[r2SCAN with semicore states] am-In₂O₃, O atom (bonded to 4 In at 2.11 to 2.27 Å), defect-free, melt-quenched sample 7 (remark: such values missed their lab check; a learned potential made the glass; the sign means little, as η is near 1): ¹⁷O quadrupole coupling constant (C_Q) = 2.43 MHz